First-principles data

## PdSb$_{2}$Y [P4/nmm]
r²SCAN results
density of states within about 0.4 eV of the Fermi energy: 0.516 states/eV per atom

## Ge$_{6}$Pd$_{7}$Zr$_{4}$ [Im$\bar{3}$m]
optB86b-vdW results
density of states within about 0.4 eV of the Fermi energy: 0.678 states/eV per atom

## Pd8CuAgIn6 [I4/mmm]
r²SCAN results
density of states within about 0.4 eV of the Fermi energy: 0.329 states/eV per atom

## AlFe$_{3}$GeSi [P4/nmm]
AM05 results
density of states within about 0.4 eV of the Fermi energy: 0.678 states/eV per atom

## OTi$_{6}$ [P$\bar{3}$1c], -2% biaxial strain in the (0001) plane
r²SCAN-L results
density of states within about 0.4 eV of the Fermi energy: 0.798 states/eV per atom

## Pb4Fe3O8I [P4/mmm], at 3 GPa
PBEsol results
density of states within about 0.4 eV of the Fermi energy: 0.406 states/eV per atom
degree of spin polarisation around E$_{F}$: -67.09 %
maximum site-projected spin moment: 3.505 Bohr magnetons

## C$_{10}$H$_{6}$Br$_{2}$AgI$_{4}$N$_{2}$ [P$\bar{1}$]
PBEsol+D3(BJ) results
remark: doubtful: a missing or small moment may come from starting with too little spin, or none
density of states within about 0.4 eV of the Fermi energy: 0.114 states/eV per atom

## Cu$_{2}$O$_{3}$Sr [Pmmn]
r²SCAN results
density of states within about 0.4 eV of the Fermi energy: 0.294 states/eV per atom